A neutral Sn vacancy defect (site 2 of 3) in SrNb6Sn6 (P6/mmm) (26-site supercell, all Δμ = 0 relative to the elemental phases) was studied in optB88-vdW (remark: doubtful: it includes the strain energy of another functional's geometry), where its formation energy equals 3.4 eV.